Pd (palladium), neutral interstitial H atom ($\mathrm{H_{i}}$), 27 atoms per supercell
functional: DFT (PBE)
largest displacement of a host atom: 0.020 Å

hexagonal gallium phosphide(11$\bar{2}$0), t$_{film}$ = 7.7 Å
functional: DFT (PBEsol)
ionization potential: 5.54 eV
observed: GaP (F-43m): ionisation energy 6 eV (approximate)

MoW$_{3}$Te$_{8}$ (space group Pm), neutral vacancy on the Te sublattice (VTe) (site 8 of 8), 24 atoms per supercell
functional: PBE+D3(BJ)
avg. 1NN radial relaxation around the defect (+ outward, − inward): 0.085 Å
largest displacement of a host atom: 0.291 Å

Ta$_{2}$HfC$_{3}$ (space group C2/m), vanadium at the Ta position, on 1 of 10 sublattice sites
functional: r2SCAN meta-GGA
a-axis lattice constant: 5.513 Å
b-axis length: 9.542 Å
lattice parameter c: 3.181 Å
mean distance between the dopant and its 6 nearest neighbours: 2.228 Å
change in average atomic volume: -0.932 %